When Be on the B site paired with the N vacancy in BN (F-43m) (charge -1, spin 1/2, about Cs symmetry, nucleus: B with 4 N at 1.56 to 1.57 Å, 2.5 Å from the atom with the most spin) is calculated with DD-PBE0 on HSE06 geometries, the isotropic ¹¹B hyperfine coupling constant is 12.4 MHz, the b(¹¹B) (A∥ = a + 2b) is 1.18 MHz, the e²qQ/h for ¹¹B is -0.12 MHz and the ∫(ρ↑ − ρ↓) dV over the atom's Voronoi cell is 0.012 electrons.